First-principles data

We ran r²SCAN on tetragonal In₄Ag₂Sc in #123 and found that its mean Bader basin volume (Sc) is 12.6 Å³, its mean Bader basin volume (Ag) is 21.9 Å³ and its mean Bader basin volume (In) is 24.5 Å³.